{"compound": "bcc Fe", "system": "+1% biaxial strain in the (001) plane", "experimental value": "unstrained Fe (α, Im-3m): density = 7.87 g/cm³", "method": "DFT-PBE", "density [g/cm³]": 8.058, "mean distance to the nearest neighbour [Å]": 2.464, "shortest distance from Fe to its first shell of neighbours [Å]": 2.464, "longest distance from Fe to its first shell of neighbours [Å]": 2.464, "strain normal to the (001) plane [%]": -1.037}